Ba2HfS2Se2 (space group I4/mmm), (100) surface, 7.4 Å film by HSE06 -> surface energy per unit area 0.56 J/m2
W4MoS6Te4 (space group Cm, #8) by r2SCAN+D3(BJ)-ATM -> electron band mass 0.85 m0